First-principles data

* KCuMnBr5 (C2/c): HSE sizes of the largest moments within atomic spheres (Mn) 4.48 μB, sizes of the largest moments within atomic spheres (Cu) 0.57 μB